Computed values

* Na3Ag4F8 (space group C2/m): HSE calculated energy gap 0.00 eV
* AgMnIrCl6 (space group P-31c): HSE calculated energy gap 3.28 eV
* Ag3BiTe4 (space group C2/m): HSE calculated energy gap 0.00 eV
* ScV2O4 (space group I4_1/amd): HSE calculated energy gap 0.00 eV
* Rb2IF (space group P4/nmm): r²SCAN+rVV10 calculated energy gap 4.69 eV
* NiHfTe (space group Cmcm): HSE calculated energy gap 0.00 eV
* NaGaGe2O6 (space group C2/c): HSE calculated energy gap 4.80 eV
* Ta2Nb3W2 (space group C2/m): r²SCAN calculated energy gap 0.00 eV
* ZnPuF5 (space group C2/c): HSE calculated energy gap 3.89 eV
* Rb2Mg(SeO4)2·6H2O (space group P21/c): r²SCAN calculated energy gap 4.94 eV
* Sn4GeSe6 (space group Cc): HSE calculated energy gap 1.13 eV
* KGdPdO3 (space group C2/m): HSE calculated energy gap 2.43 eV